Calculations on PbMg8Zn3Te12 in P1 with DD-r2SCANH with spin-orbit coupling yield a calculated band gap of 2.46 eV.
Calculations on NaLa4Te5 in Immm with r2SCAN meta-GGA yield a magnetic moment of 0.00 μB per atom.
Calculations on H_i in hexagonal close-packed Mg with r2SCAN meta-GGA yield a binding energy of one added H atom of -0.18 eV, a volume that one added H atom takes up of 3.6 Å³ and a change of the cell's net moment with one H atom added of 0.00 μB.
With r2SCAN meta-GGA, we obtain for CeRuB2 in Pnma a magnetic moment of 0.00 μB per atom.
With HSE06 hybrid DFT, we obtain for NaAsO2NH in R-3 a calculated band gap of 5.47 eV.
Calculations on the Ag8Ga7SbO16(100) surface in P1 with r2SCAN meta-GGA yield a surface energy of 0.79 J/m².
Calculations on Sc3Ni4Ge4 in Immm with r2SCAN meta-GGA yield a formation energy of -0.77 eV per atom.
With r2SCAN meta-GGA, we obtain for NaCuSe2 in P21/c a volume of 23.5 Å³ per atom.
Calculations on RbInTe2 in I4/mcm with r2SCAN+rVV10 yield a magnetic moment of 0.00 μB per atom.
Calculations on Sn7WO16 in R-3 with r2SCAN meta-GGA (remark: the magnetic order is undecided) yield a largest atomic moment of 0.75 μB, a magnetisation of 0.08 T, a size of the spin polarisation at Fermi level of 81 % and a lead of parallel spins over the best other order of 2 meV per magnetic atom.
With r2SCAN+rVV10, we obtain for the (0001) surface of LiPbI3 in R-3 an ionization energy of 6.63 eV.
With r2SCAN+rVV10, we obtain for the Zr3S(141) surface in P4_2/n a work function of 3.75 eV.
With r2SCAN meta-GGA, we obtain for Y4IrCu3 in Pmm2 a root-mean-square Fermi velocity of 3.93 10⁵ m/s, a plasma frequency along a of 3.71 eV, a plasma frequency along b of 4.07 eV and a plasma frequency along c of 2.09 eV.
With r2SCAN+rVV10, we obtain for Hf5Zn3 in P4/mmm a volume of 18.8 Å³ per atom.
With r2SCAN meta-GGA, we obtain for N as a dilute alloying solute in Ti3NbC2 in R-3m a heat of solution of N on C's site of -4.22 eV, a heat of solution of N on C's site at saturation of 0.14 eV and a change of volume by one atom of N on C's site of -1.4 Å³.
Calculations on the ordered W0.5Mo0.5(331) surface in Fd-3m with r2SCAN meta-GGA yield a work function of 4.31 eV.